| Formula | System | Method | Remark | Segregation energy from the film's middle (negative if favorable) [eV per N] |
|---|---|---|---|---|
| freestanding (110)-oriented rutile TiO2 (P42/mnm) film 6 cation layers thick | 2×1 cell, bare, doped with 1 N for O and 1 F for O per 38 Å² cell, dopants in the second cation layer | r2SCAN+rVV10 | this method missed its lab check | 0.052 |